Simulation summary

DFT (r2SCAN) run on MoGaAl4 in P6322 finished: elastic stiffness constant C11 = 250 GPa, elastic stiffness constant C12 = 64.4 GPa, elastic stiffness constant C13 = 64.5 GPa, elastic stiffness constant C33 = 299 GPa, elastic stiffness constant C44 = 108 GPa
DFT (r2SCAN) run on CdHfGeO5 in C2/c finished: energy above the convex hull = 42 meV/atom, E_coh per atom = 5.61 eV atom⁻¹, crystal density = 6.99 g/cm^3, spin-orbit-corrected formation energy per atom = -2.415 eV atom⁻¹
DFT (r2SCAN) run on Ag2Zn3Al7 in P2/m finished: orbital-resolved DOS at EF for Ag 4d (eV⁻¹ per Ag atom) = 0.053, orbital-resolved DOS at EF for Zn 3d (eV⁻¹ per Zn atom) = 0.011, orbital-resolved DOS at EF for Al 3p (eV⁻¹ per Al atom) = 0.29
r²SCAN+rVV10 run on Cs2Rb3KBr6 in C2/m finished: average Bader volume of Cs = 39.8 Å³, average Bader volume of Rb = 29.9 Å³, average Bader volume of K = 24.0 Å³, average Bader volume of Br = 49.0 Å³
r²SCAN shifted to the HSE06 gap run on Ra2InNbO6 in Fm-3m finished: long-wavelength refractive index = 2.09, high-frequency dielectric constant = 4.39, index of refraction at 589 nm = 2.14, V-number = 33, direct absorption edge (α = 1 μm⁻¹) = 5.21 eV, calculated energy difference ΔE (absorption onset minus band gap) = 0.14 eV
DFT (r2SCAN) run on Hf3Pd12Bi in P4/mmm finished: cell volume per atom = 16 Å³ per atom
DFT (r2SCAN) run on θ-Al2O3 in C2/m finished: elastic stiffness constant C46 = 22.7 GPa
DFT (r2SCAN) run on Cr5Te4Se4 in C2/m finished: formation energy from the elements = -0.6 eV atom⁻¹
DFT (r2SCAN) run on Sc5Zr4N10 in C2/m finished: shear modulus G = 151 GPa, Young's modulus = 367 GPa, Poisson ratio (ν) = 0.22, crystal density = 5.25 g/cm^3, bulk modulus of elasticity = 215 GPa, AU = 0.02
DFT (r2SCAN) run on Y4Ga2N in I4/mmm finished: g(EF) = 0.44 per eV per atom
r²SCAN+rVV10 run on Pa2PI2 in P-3m1 finished: plasma frequency = 1.74 eV, rms Fermi velocity ⟨v_F²⟩^(1/2) = 2.72 ×10⁵ m/s, electrical resistivity times electron MFP = 47.3 ×10⁻¹⁶ Ω m², ħω_p,min = 0.25 eV, largest intraband plasma frequency = 2.13 eV, product of resistivity and electron mean free path along the most favourable axis = 32.0 ×10⁻¹⁶ Ω m²
r²SCAN+rVV10 run on RbTiCl5 in Imm2 finished: distance between the nearest titanium and chlorine atoms = 2.21 Å, distance between the nearest rubidium and chlorine atoms = 3.24 Å
DFT (r2SCAN) run on YMnCuGe2 in I-4m2 finished: saturation magnetisation μ_0M_s = 0.49 T, spin polarisation at the Fermi level = -37 %
DFT (r2SCAN) run on Ca2Au4Al3Ge in P-4m2 finished: plasma frequency = 5.09 eV, rms Fermi velocity ⟨v_F²⟩^(1/2) = 7.47 ×10⁵ m/s, electrical resistivity times electron MFP = 14.7 ×10⁻¹⁶ Ω m², ħω_p,min = 2.36 eV, largest intraband plasma frequency = 6.01 eV, product of resistivity and electron mean free path along the most favourable axis = 10.7 ×10⁻¹⁶ Ω m²
DFT (r2SCAN) run on Ba2Au5In3 in P-4m2 finished: resistivity–mean free path product along the worst axis = 58.6 ×10⁻¹⁶ Ω m²
r²SCAN shifted to the HSE06 gap run on CaWO4 in Cmc21 finished: direct absorption edge (α = 1 μm⁻¹) = 4.08 eV, calculated energy difference ΔE (absorption onset minus band gap) = 0.41 eV, direct absorption edge (α = 10 μm⁻¹) = 4.53 eV, 589 nm absorption coefficient due to k-conserving transitions = 0.00 per μm, ideal PCE at 0.5 μm absorber thickness (direct transitions only) = 0.0 %
DFT (r2SCAN) run on La2ZrN2S2 in I4/mmm finished: formation energy from the elements = -2.1 eV atom⁻¹
r²SCAN+rVV10 run on VMo3Se8 in P-6m2 finished: saturation magnetisation μ_0M_s = 0.047 T, spin polarisation at the Fermi level = -44 %
r²SCAN+U run on SrAmHfTiO6 in F-43m finished: O NQCC (absolute value) = 0.505 MHz, highest nuclear quadrupole resonance frequency of oxygen = 0.149 MHz
DFT (r2SCAN) run on MgCd(NO2)4·2H2O in C2/c finished: hole effective mass along [001] = 3.5 m_e
DFT (r2SCAN) run on SrAgBiF6 in P42nm finished: distance between the nearest bismuth and fluorine atoms = 2.25 Å, distance between the nearest silver and fluorine atoms = 2.38 Å, distance between the nearest strontium and fluorine atoms = 2.40 Å
DFT (r2SCAN) run on Nb2Fe in I4/mcm finished: net magnetic moment μ = 0.0 μ_B/atom
DFT (r2SCAN) run on VFePt2 in Pmmn finished: V spin moment magnitude (with SOC) = 1.55 Bohr magnetons, Fe spin moment magnitude (with SOC) = 3.16 Bohr magnetons, Pt spin moment magnitude (with SOC) = 0.17 Bohr magnetons, net spin moment with SOC = 1.61 μB per formula unit
r²SCAN+rVV10 run on AgBi2Cl8 in P-1 finished: distance between the nearest silver and chlorine atoms = 2.45 Å, distance between the nearest bismuth and chlorine atoms = 2.64 Å
DFT (r2SCAN) run on PdIn4 in I4/mmm finished: average Bader volume of Pd = 21.5 Å³, average Bader volume of In = 25.3 Å³
DFT (r2SCAN) run on VWCoIr in Pmmm finished: average V Bader charge = 1.10 e, average W Bader charge = 0.51 e, average Co Bader charge = -0.24 e, average Ir Bader charge = -1.37 e
r²SCAN+rVV10 shifted to the HSE06 gap run on FrCuUSe3 in Cmcm finished: calculated energy difference ΔE (absorption onset minus band gap) = 0.23 eV, direct absorption edge (α = 10 μm⁻¹) = 2.46 eV, 589 nm absorption coefficient due to k-conserving transitions = 0.00 per μm, ideal PCE at 0.5 μm absorber thickness (direct transitions only) = 13.9 %
DFT (r2SCAN) run on CrFe2Co in P4/mmm finished: interband ε2 at 3 eV = 20, interband ε2 at 5 eV = 7.4
DFT (r2SCAN) run on Sr2Zn2SnSi in P-6m2 finished: K0 = 48 GPa
DFT (r2SCAN) run on ScAu4Si2 in Cmmm finished: resistivity–mean free path product along the worst axis = 16.5 ×10⁻¹⁶ Ω m²
r²SCAN+rVV10 run on BiGe2Te4 in Cmcm finished: resistivity–mean free path product along the worst axis = 42.4 ×10⁻¹⁶ Ω m²
DFT (r2SCAN) run on BaIrO2 in Cmcm finished: O NQCC (absolute value) = 5.32 MHz, highest nuclear quadrupole resonance frequency of oxygen = 1.58 MHz